Simulation summary

NiCs2As2 (Cmcm) by r2SCAN with spin-orbit coupling => spin splitting at the top of the valence band with the r2SCAN meta-GGA 0.000 meV, valence-band-edge Rashba constant calculated with r²SCAN 0.00 eV Å, conduction-band-edge spin splitting calculated with r²SCAN 0.000 meV, α_R (CBM, r2SCAN) 0.00 eV Å, valley splitting Δ_v of the valence band edge at the r²SCAN level 0.000 meV
BiLaO2Te (I4mm) by DFT-r2SCAN => ion-clamped dielectric constant (r²SCAN) 9.16
Mo2AlLi3O6 (C2/m) by r2SCAN+U => magnetic moment 0.00 μB per atom
BaAg2SiSe4 (I-42m) by DFT-HSE06 => calculated direct gap E_g^dir 1.84 eV